When La2ZrO5 (space group Pnma, No. 62) is calculated with DFT-r2SCAN, the modulus of rigidity (G) is 53 GPa and the Young's modulus (Y) is 139 GPa.
We ran r2SCAN+rVV10 on Os2Al3 (space group I4/mmm, No. 139) and found that its modulus of rigidity (G) is 134 GPa and its Young's modulus (Y) is 335 GPa.
We ran r2SCAN+rVV10 on HfZr3O8 (space group P1) and found that its modulus of rigidity (G) is 112 GPa and its Young's modulus (Y) is 287 GPa.
We ran DFT-PBEsol on MgTi3 (space group P63/mmc) and found that its modulus of rigidity (G) is 41 GPa and its Young's modulus (Y) is 107 GPa.
When ZrAsTe (space group Immm, No. 71) is calculated with r2SCAN+rVV10, the modulus of rigidity (G) is 47 GPa and the Young's modulus (Y) is 116 GPa.
We ran DFT-r2SCAN on Sc3MgRu2 (space group P4/mmm, No. 123) and found that its modulus of rigidity (G) is 44 GPa and its Young's modulus (Y) is 113 GPa.
When CaTi2N3 (space group P-3m1, No. 164) is calculated with DFT-PBEsol, the modulus of rigidity (G) is 165 GPa and the Young's modulus (Y) is 398 GPa.
We ran DFT-r2SCAN on Er4GeS2 (space group Cmcm, No. 63) and found that its modulus of rigidity (G) is 46 GPa and its Young's modulus (Y) is 118 GPa.
We ran r2SCAN+rVV10 on Sc5SiTe4 (space group R-3m, No. 166) and found that its modulus of rigidity (G) is 43 GPa and its Young's modulus (Y) is 108 GPa.
We ran DFT-r2SCAN on Ag2ZnSiSe4 (space group Pc) and found that its modulus of rigidity (G) is 17 GPa and its Young's modulus (Y) is 47 GPa.
We ran DFT-r2SCAN on Sc2AlN (space group C2/c, No. 15) and found that its modulus of rigidity (G) is 83 GPa and its Young's modulus (Y) is 198 GPa.
We ran DFT-r2SCAN on Ba2GdWO6 (space group Fm-3m, No. 225) and found that its modulus of rigidity (G) is 72 GPa and its Young's modulus (Y) is 186 GPa.
We ran DFT-r2SCAN on LuTiTaO6 (space group P21/c) and found that its modulus of rigidity (G) is 79 GPa and its Young's modulus (Y) is 205 GPa.
When LiAlTiO4 (space group Imma, No. 74) is calculated with DFT-r2SCAN, the modulus of rigidity (G) is 93 GPa and the Young's modulus (Y) is 231 GPa.
When ThSiTe (space group I4/mmm, No. 139) is calculated with r2SCAN+rVV10, the modulus of rigidity (G) is 47 GPa and the Young's modulus (Y) is 119 GPa.
We ran DFT-r2SCAN on ZnIn2SiN4 (space group I-42m) and found that its modulus of rigidity (G) is 79 GPa and its Young's modulus (Y) is 206 GPa.
We ran DFT-r2SCAN on AgCd2AlTe4 (space group I-4, No. 82) and found that its modulus of rigidity (G) is 15 GPa and its Young's modulus (Y) is 42 GPa.
When ZnBeGe2N4 (space group Pc, No. 7) is calculated with DFT-r2SCAN, the modulus of rigidity (G) is 126 GPa and the Young's modulus (Y) is 310 GPa.
We ran r2SCAN+rVV10 on Mg4MnTe5 (space group I-4, No. 82) and found that its modulus of rigidity (G) is 13 GPa and its Young's modulus (Y) is 35 GPa.
We ran DFT-r2SCAN on HfMoP (space group P-62m, No. 189) and found that its modulus of rigidity (G) is 129 GPa and its Young's modulus (Y) is 322 GPa.
We ran r2SCAN+U on Mg5ZnO6 (space group C2/m, No. 12) and found that its modulus of rigidity (G) is 122 GPa and its Young's modulus (Y) is 295 GPa.
We ran DFT-r2SCAN on Mg2Ge3O8 (space group P63mc) and found that its modulus of rigidity (G) is 79 GPa and its Young's modulus (Y) is 205 GPa.
We ran DFT-r2SCAN on CsNO3 (space group Pmmn) and found that its modulus of rigidity (G) is 10 GPa and its Young's modulus (Y) is 26 GPa.
We ran r2SCAN+D4 on Sc4SbTe3 (space group P63/mmc, No. 194) and found that its modulus of rigidity (G) is 41 GPa and its Young's modulus (Y) is 103 GPa.
We ran r2SCAN+rVV10 on wolframite-type MgWO4 (space group P2/c) and found that its modulus of rigidity (G) is 71 GPa and its Young's modulus (Y) is 184 GPa.
We ran DFT-r2SCAN on GeF2 (germanium difluoride) (space group P212121, No. 19) and found that its modulus of rigidity (G) is 7 GPa and its Young's modulus (Y) is 17 GPa.
When PaZr (space group Pmmn, No. 59) is calculated with DFT-r2SCAN, the modulus of rigidity (G) is 45 GPa and the Young's modulus (Y) is 117 GPa.
When CdIn4Sb4S (space group R3m, No. 160) is calculated with DFT-r2SCAN, the modulus of rigidity (G) is 21 GPa and the Young's modulus (Y) is 55 GPa.
When Ga4SnO8 (space group C2/m, No. 12) is calculated with DFT-r2SCAN, the modulus of rigidity (G) is 73 GPa and the Young's modulus (Y) is 190 GPa.
We ran DFT-r2SCAN on Ca3Al2Si2 (space group Immm, No. 71) and found that its modulus of rigidity (G) is 39 GPa and its Young's modulus (Y) is 93 GPa.
When KMgSb (space group P4/nmm, No. 129) is calculated with DFT-r2SCAN, the modulus of rigidity (G) is 16 GPa and the Young's modulus (Y) is 40 GPa.
We ran r2SCAN+D4 on rhombohedral bismuth (space group R-3m, No. 166) and found that its modulus of rigidity (G) is 15 GPa and its Young's modulus (Y) is 39 GPa. Experiment gives it a shear modulus of 12 GPa (cast) and a Young's modulus of 32 GPa (in tension).